Calculated properties

| Crystal | Symmetry | Theory | Result |
|---|---|---|---|
| CsAg3Ca4Br12 | Im-3 | r2SCAN+rVV10 | distance between the nearest silver and bromine atoms 2.77 Å; distance between the nearest calcium and bromine atoms 2.86 Å; distance between the nearest cesium and bromine atoms 3.84 Å |
| YPdPt4 | P-6m2 | r2SCAN meta-GGA | dNN(Pt–Pt) 2.64 Å; distance between the nearest palladium and platinum atoms 2.69 Å; distance between the nearest yttrium and palladium atoms 3.06 Å |
| Li2MnCl4 | Imma | r2SCAN+U | distance between the nearest lithium and chlorine atoms 2.36 Å; distance between the nearest manganese and chlorine atoms 2.50 Å |
| C26H30Cl2F2N4O2Pd | P-1 | r2SCAN+rVV10 | distance between the nearest nitrogen and palladium atoms 2.03 Å; distance between the nearest palladium and chlorine atoms 2.31 Å |
| Ac2O2(CN2) | P-3m1 | r2SCAN meta-GGA | distance between the nearest carbon and nitrogen atoms 1.23 Å; distance between the nearest actinium and oxygen atoms 2.48 Å |
| Y6P2SeS3 | C2/m | r2SCAN meta-GGA | distance between the nearest yttrium and phosphorus atoms 2.74 Å; distance between the nearest yttrium and sulfur atoms 2.74 Å; distance between the nearest yttrium and selenium atoms 2.88 Å |
| Ba3MgGa2 | P21/c | r2SCAN meta-GGA | dNN(Ga–Ga) 2.61 Å; distance between the nearest magnesium and gallium atoms 2.79 Å; distance between the nearest barium and gallium atoms 3.31 Å |
| BaLaCuS3 | Cmcm | r2SCAN+rVV10 | distance between the nearest copper and sulfur atoms 2.33 Å; distance between the nearest lanthanum and sulfur atoms 2.83 Å; distance between the nearest barium and sulfur atoms 3.15 Å |